First-principles data

compound; symmetry; case; theory; remark; result
niobium zinc germanide NbZn2Ge; P4/mmm; -; GGA-PBEsol; -; bulk modulus 136 GPa
YCl3; Pmmn; -; HSE06+D3; -; "calculated smallest direct gap 5.144 eV; median energy of the optical transitions 10.35 eV"
Hf6NO; R-3; -; GGA-PBEsol; -; "density of states within about 0.2 eV of the Fermi level 0.505 states/eV per atom; shear modulus (Hill average) 85.86 GPa; Young's modulus (Hill average) 218.3 GPa; elastic constant C11 266.7 GPa; elastic constant C12 106.8 GPa; elastic constant C13 105.7 GPa"
CrRh4NiGa2; P4/mmm; -; r²SCAN; -; magnetic moment 0.64 μB per atom
Ir7Sn intermetallic; Fm-3m; +1.6% axial strain in the [110] direction; PET-MAD-S 1.6 (machine-learned potential); -; "energy relative to the unstrained cell 4.652 meV/atom; uniaxial stress, positive in tension 6.101 GPa"
NbMo intermetallic; C2/m; -; HSE; -; volume 16.5 Å³ per atom
VSnS2Se2; P-3m1; -; DFT-LDA; -; magnetic moment 0.15 μB per atom
hexagonal La2O3; P-3m1; -2% axial strain in the [11-20] direction; LAK; doubtful; hole mass (harmonic mean over directions) 1.591 m_e
Cs2TlPO4; Imm2; -; WC; -; calculated band gap 3.62 eV
calcium vanadium oxide Ca2VO4; Pbam; spins antiparallel between neighbouring (010) planes; sX-LDA; -; "calculated smallest direct gap 4.010 eV; largest spin moment on one atom 1.132 μB"
SnSbSe2; P2_1/m; (001) in-plane biaxial strain of -0.5%; SevenNet-l3i5 (machine-learned potential); -; volume 28.7 Å³ per atom
magnesium lutetium oxide Mg2Lu2O5; P6_3/mmc; -; GGA-PBEsol; -; formation energy -3.09 eV per atom
sodium iridium bromide Na2IrBr6; Fm-3m; -; AM05; -; density of states within about 0.2 eV of the Fermi level 0.795 states/eV per atom
Rb3Na6SbAs2O12; I222; -; r²SCAN; -; volume 16.1 Å³ per atom
V6GaFe intermetallic; Pm-3; -; MACE-MPA-0 (machine-learned potential); -; formation energy -0.16 eV per atom
SrPtP6; C2/m; -; HSE; -; calculated smallest direct gap 1.288 eV
Cs2TeAt6; I4/m; keeping the Rb2TeAt6 lattice; HSE; -; calculated band gap 1.42 eV
ZnFeIr2 intermetallic; Fm-3m; -; PBEsol+SOC; -; calculated band gap 0.00 eV
sodium lithium zinc telluride NaLiZnTe2; P3m1; (0001) in-plane biaxial strain of -1.5%; GLLB-SC; -; electron effective mass 0.15 electron masses
NbSi2O6; P-31m; +0.75% uniaxial strain along [0001]; r²SCAN+rVV10; -; calculated band gap 0.00 eV
CrCo3 intermetallic; P6_3/mmc; -; r²SCAN; -; density of states within about 0.2 eV of the Fermi level 1.176 states/eV per atom
Ca8Zn6CdIn intermetallic; Cmmm; -; optPBE-vdW; -; density of states within about 0.4 eV of the Fermi level 0.669 states/eV per atom
WNi4Al3; I4/mmm; +2% uniaxial strain along [001]; r²SCAN+rVV10; -; calculated band gap 0.00 eV
ScPdNS; P4/mmm; keeping the ScNiNS lattice; r²SCAN; -; "reflectance at 589 nm 59.42 %; refractive index at 589 nm 1.277; extinction coefficient at 589 nm 2.720; refractive index at 193 nm 2.029; extinction coefficient at 193 nm 1.225"
CsRbMnCl4Br2; I-4m2; on the lattice of CsKMnCl4Br2; revTPSS; -; largest spin moment on one atom 2.936 μB
In4Al3N2As5; R3m; -; GGA-PBEsol; -; density of states within about 0.4 eV of the Fermi level 0.108 states/eV per atom
potassium nickel oxide K4NiO4; C2/m; spins antiparallel between neighbouring (010) planes; HSE; -; magnetic moment 0.00 μB per atom
TiNbRu2Co2; Imm2; -; MS-PBEl; doubtful: it includes the strain energy of another functional's geometry; formation energy -0.17 eV per atom
Cr7Sn intermetallic; Pm-3; -; r²SCAN; -; density of states within about 0.2 eV of the Fermi level 1.003 states/eV per atom
Ba4PBiO; I4mm; -; TASK; -; calculated band gap 1.64 eV
Sr5N2Se2; C2/m; pressurized to 2 GPa; N12-SX; -; calculated band gap 1.58 eV
FeB-type ZrGe; -; pressurized to 8 GPa; DFT-LDA; -; volume 17.2 Å³ per atom